Simulation summary

At the DFT (PBEsol) level, Li substituting for Ni in Pt3NiCuAl3 (R3) (1/4 substitution) shows a density of electronic states g(E) within roughly 0.4 eV on either side of the Fermi level of 0.415 states/eV per atom.
At the LDA (VWN) level, the (111) surface of L12 TiAl3 (Pm-3m) (9.1 Å film) shows a computed band gap E_g of 0.00 eV. When bulk TiAl3 (phase not stated) is measured, the band gap is 0 eV (metallic, no gap).
According to r2SCAN meta-GGA, Nb substituting for Al in Ti3AlC (R-3m) (1 in 7) has a density of electronic states g(E) within roughly 0.4 eV on either side of the Fermi level of 0.597 states/eV per atom.
At the DFT (PBEsol) level, the EuCrO4(100) surface (I41/amd) (7.3 Å slab) shows a magnetic moment of 1.17 μ_B/atom.
According to r2SCAN meta-GGA, Cr substituting for Y in wakefieldite (yttrium orthovanadate) (1/8 substitution) has a total spin moment per cell of 3 μB and a maximum spin magnetic moment on a single atom of 2.593 μB.
At the r2SCAN meta-GGA level, Ta2V3Sn (P63/mmc) shows a cell parameter a of 5.060 Å and a c lattice constant of 8.669 Å.
At the HSE06 hybrid DFT level, Cu substituting for Cd (site 6 of 7) in Cd7S2Te5 (R3m) (1/21 substitution) (remark: doubtful: a missing or small moment may come from starting with too little spin, or none) shows a total spin moment per cell of 0.000 μB and a maximum spin magnetic moment on a single atom of 0.000 μB.
At the HSE06 hybrid DFT level, the D022 niobium trialuminide(100) surface (9.6 Å slab) shows a work function Φ of 4.36 eV.